Computed values

| Compound | Space group | Theory | Remark | Maximum long-time d-shell magnetic moment in the paramagnetic phase [μB] | Largest instantaneous d-shell moment m_inst [μB] |
|---|---|---|---|---|---|
| rhombohedral molybdenum(III) fluoride | R-3c | PBEsol+DMFT | not the ground state | 2.874 | 2.966 |